Calculated properties

Formula & Space group & System & Method & Remark & Result \\
\hline
C$_{26}$H$_{10}$F$_4$S$_4$ & P2$_1$/c, monoclinic & under 1 GPa & rev-vdW-DF2 & - & effective mass of electrons 4.15 mₑ \\
Al1 Bi1 Ga2 N4 & I$\bar{4}$, tetragonal & - & PBEsol & doubtful & mean high-frequency relative permittivity 8.496; long-wavelength index of refraction (isotropic average) 2.915 \\
ordered Sn$_{0.5}$Ge$_{0.5}$InP$_2$ & Fmm2, orthorhombic & (001)-plane biaxial strain: +3% & r²SCAN & - & lattice parameter a 8.200 angstrom; unit cell dimension b 9.675 angstrom; cell parameter along the c axis 9.821 angstrom; density 4.645 g/cm3; average nearest-neighbor distance ⟨d$_{NN}$⟩ 2.460 angstrom; min. Ge–1NN distance 2.367 angstrom \\
CoPt2Ni8 & C2/m & - & EAM (force field) & - & average volume per atom 11.3 Å³ per atom \\
Fe1 Mn1 Nb1 Sc1 & P4/nmm, tetragonal & - & TM & doubtful: it includes the strain energy of another functional's geometry & relative energy E$_{rel}$ (reference: F$\bar{4}$3m ordering) -32.94 meV/atom \\
Ni4 Pd5 & Immm, orthorhombic & +1% [100] uniaxial strain & PBEsol & - & magnetic moment 0.50 μB per atom \\
Co5 Ga6 V1 & Immm, orthorhombic & - & SOGGA & doubtful: it includes the strain energy of another functional's geometry & E$_f$ -0.31 eV atom⁻¹ \\
Sc3IrZn2 & I4/mmm & I4/mmm order with 56% unlike pairs & MS1 & - & D(E) averaged from about 0.4 eV below to about 0.4 eV above E$_F$ 0.537 states/eV per atom \\
Li2 O1 & Pnma, orthorhombic & - & r²SCAN & - & effective mass of electrons 0.83 mₑ \\
K2 Se1 Sn1 Te1 & P2$_1$/m, monoclinic & - & HSE06 & - & calculated band gap 1.28 eV \\
Ag1 K1 O2 & C2/m, monoclinic & - & PBEsol & - & average volume per atom 16.2 Å³ per atom \\
Ag5 Pt2 & I4/mmm, tetragonal & same cell size and shape as Ag$_5$Cu$_2$ & MACE-MPA-0 (machine-learned potential) & - & elastic tensor component C$_{44}$ 83.22 GPa; Voigt-Reuss-Hill Poisson ratio ν$_{VRH}$ 0.385; longitudinal acoustic velocity (polycrystalline average) 3.881 km s⁻¹; polycrystalline transverse sound velocity 1.679 km s⁻¹; θ$_D$^el 222.6 K \\
Nb5Te2 & I4/mmm & - & vdW-DF-C09 & - & E$_f$ -0.21 eV atom⁻¹ \\
Mn4 Mo1 Ti1 & F$\bar{4}$3m, cubic & - & PBEsol & - & G$_{Hill}$ 86.59 GPa; VRH-averaged elastic modulus E 234.7 GPa; elastic tensor component C$_{11}$ 346.3 GPa; elastic tensor component C$_{12}$ 231.7 GPa; elastic tensor component C$_{44}$ 114.2 GPa; Voigt-Reuss-Hill Poisson ratio ν$_{VRH}$ 0.355 \\
Cl6 Cs2 Li1 Sc1 & Fm$\bar{3}$m, cubic & - & PBEsol & doubtful & directional harmonic mean hole mass ⟨1/m$_h$*⟩⁻¹ 1.405 mₑ \\
Co3 Fe1 Ni1 & Pmm2, orthorhombic & - & PBEsol+DMFT & not the ground state & maximum long-time d-shell magnetic moment in the paramagnetic phase 1.458 μ_B; largest instantaneous d-shell moment m$_{inst}$ 2.238 μ_B; quasiparticle mass renormalization 2.272 \\